Computed values

- tetragonal MoAlNb$_{2}$ (P4/mmm): r²SCAN density of states within about 0.2 eV of the Fermi level 0.691 states/eV per atom, mean Fermi velocity 3.477 10⁵ m/s, Drude plasma energy (mean over directions) 4.110 eV, Drude plasma energy (in the basal plane) 4.437 eV, Drude plasma energy (along c) 3.362 eV, resistivity times mean free path, ρλ (mean over directions) 12.36 10⁻¹⁶ Ω m²
- tetragonal ZnAu$_{2}$SiSe$_{4}$ (I-4): HSE density 6.973 g/cm³, mean distance to the nearest neighbour 2.402 Å, lattice constant a 5.870 Å, lattice constant c 11.10 Å, mean distance from the Se site to its 4 nearest neighbours 2.503 Å
- tetragonal Al$_{4}$InPSb$_{4}$ (I-4): r²SCAN calculated smallest direct gap 1.815 eV
- Hg8S6TeSe (Pm): PET-MAD-S 1.6 (machine-learned potential) bulk modulus 51 GPa
- IrPSe (P213): HSEsol+SOC volume 16.0 Å³/atom
- trigonal CdBaO$_{2}$ (P3$_{1}$21): r²SCAN mean electron mass 0.42 m_e
- rhombohedral NiLa (R-3m): r²SCAN lowest optical phonon at the zone centre (negative if imaginary) 27.75 cm⁻¹
- monoclinic Sn$_{3}$Pb$_{7}$ (C2/m): vdW-DF-cx calculated band gap 0.00 eV
- rhombohedral Ge$_{4}$SnSSe$_{4}$ (R3m), +2.25% uniaxial strain along [1-100]: r²SCAN lattice constant c 53.34 Å, density 5.194 g/cm³, mean distance to the nearest neighbour 2.632 Å, shortest distance from Se to its first shell of neighbours 2.620 Å, longest distance from Se to its first shell of neighbours 3.185 Å, mean transverse strain -1.049 %
- rhombohedral WZrTa$_{2}$C$_{3}$ (R3m), on the lattice of Ta2NbWC3: SCAN density of states within about 0.2 eV of the Fermi level 0.387 states/eV per atom
- orthorhombic AuKRbP (Ama2): MACE-MPA-0 (machine-learned potential) (remark: doubtful: it relaxed to a cell whose proportions differ from the given one's by over 8%) volume 31.0 Å³/atom
- tetragonal NiRuHfSi$_{2}$ (I-4m2): HISS (remark: without LO-TO splitting) top optical phonon 554 cm-1